We ran MS0 on the (11-20) face of rhombohedral SnSrS3 [R-3, no. 148] (6.8 Å film) (remark: doubtful: it includes the strain energy of another functional's geometry) and found that its surface formation energy is 0.30 J/m2.

We ran GGA-PBEsol on a (010) film of TiPt2 (about 8 Å thick, with Pd for the outermost Pt) and found that its magnetic moment is 0.12 μB/atom.

When a Sr dopant on a K site (Sr_K) in orthorhombic CdK2O2 [Pbcn, no. 60] (1 in 16) is calculated with GGA-PBEsol, the ΔE_sub is -1.38 eV.

When a Ru dopant on a Sc site (Ru_Sc) (site 2 of 3) in B-type Sc2O3 [C2/m, no. 12] (1 in 12) is calculated with HSE, the calculated widest gap in the density of states around EF is 2.841 eV, the calculated energy gap between occupied and unoccupied states is 2.841 eV, the net spin magnetic moment per cell is 1 μB and the largest local magnetic moment (spin contribution) is 0.740 μB. Measurements on undoped Sc2O3 (cubic, Ia-3) find a band gap of 6.0 eV.

When a sheet of monoclinic Sn2TaS2Se4 [C2/m, no. 12] (1 layer) is calculated with r²SCAN+D3(BJ), the calculated E_gap is 0.00 eV.

When Pt substituting for Ag (site 3 of 4) in Ag9ZnAl2 [P4/mmm] (1 in 18) is calculated with r²SCAN (remark: doubtful: the k-mesh, or the interpolation on it, may be too coarse), the unit cell dimension a is 3.977 Å and the c-axis length is 12.48 Å.

When the (010) face of monoclinic Ga2Pt4Ca3 [C2/m, no. 12] (4.2 Å film) is calculated with WC (remark: doubtful), the DOS near EF (about ±0.2 eV) is 0.445 states/eV per atom.

We ran HSE on the (10-11) face of ilmenite-type ZnGeO3 (16.5 Å film) and found that its calculated E_gap is 3.62 eV.

When tetragonal ZnAcPO [P4/nmm, no. 129] is calculated with r²SCAN+D3(BJ), the calculated E_gap is 0.79 eV.

We ran HSE on the (010) face of orthorhombic ZnNi2Sc2 [Immm, no. 71] (5.1 Å film) and found that its calculated E_gap is 0.00 eV.

When the (010) face of orthorhombic Co5Cr [Amm2, no. 38] (6.1 Å film) is calculated with GGA-PBEsol (remark: doubtful), the WF is 4.53 eV.

We ran GGA-PBEsol on the (010) face of monoclinic Bi5Y6Te [C2/m, no. 12] (13.2 Å film) and found that its surface formation energy is 1.09 J/m2.

We ran MACE-MPA-0 (machine-learned potential) on the (11-20) face of rhombohedral ordered Ga0.6Al0.4P0.6Sb0.4 [R3m, no. 160] (8.1 Å film) and found that its surface formation energy is 0.49 J/m2.

When a Cl dopant on a Se site (Cl_Se) in trigonal ordered CdSe0.125Te0.875 [P3m1, no. 156] (1 in 4) is calculated with GGA-PBEsol (remark: doubtful), the ΔE_sub is 0.31 eV.

When cubic AlNi4Nb [F-43m, no. 216] is calculated with HSE, the DOS near EF (about ±0.4 eV) is 0.653 states/eV per atom.

We ran WC on the (10-10) face of hexagonal AlAg5 [P-62m, no. 189] (17.1 Å film) (remark: doubtful: it includes the strain energy of another functional's geometry) and found that its surface formation energy is 1.18 J/m2.

When the (100) face of monoclinic BiMoTi4 [C2/m, no. 12] (14.3 Å film) is calculated with PET-MAD-S 1.6 (machine-learned potential), the surface formation energy is 2.16 J/m2.

We ran GGA-PBEsol on Hf substituting for Zr in Zr2Fe2In [P4/mbm] (1 in 12) and found that its unit cell dimension a is 7.087 Å, its c-axis length is 3.375 Å, its average distance from the dopant site to its 6 nearest neighbors is 2.689 Å and its volumetric strain based on volume per atom is -0.176 %.

We ran r²SCAN on a neutral As antisite on the P site (As_P) in hexagonal Sr3Ba3As4P2 [P-62m, no. 189] (36-atom cell, from the pure elements) and found that its defect formation energy is -0.12 eV.

When a Ga dopant on a Si site (Ga_Si) (site 1 of 2) in trigonal WHfSi2C4 [P3m1, no. 156] (1 in 8) is calculated with GGA-PBEsol, the ΔE_sub is 1.53 eV.

We ran r²SCAN on the (110) surface of Ta2Ru3 [I4/mmm] (4.5 Å film) (remark: doubtful) and found that its DOS near EF (about ±0.2 eV) is 0.794 states/eV per atom.

We ran r²SCAN+D3(BJ) on a sheet of monoclinic As2O3 [P21, no. 4] (1 layer) and found that its EA is 2.12 eV.

We ran LDA on rhombohedral VZr3S8 [R-3m, no. 166] (remark: doubtful: it includes the strain energy of another functional's geometry) and found that its E_f is -1.51 eV per atom.

When monoclinic Si3CN4 [Pm, no. 6] is calculated with vdW-DF3-opt1 (remark: doubtful: it includes the strain energy of another functional's geometry), the mixing energy relative to CN and SiN in the Pnnm structure is 172.2 meV atom⁻¹.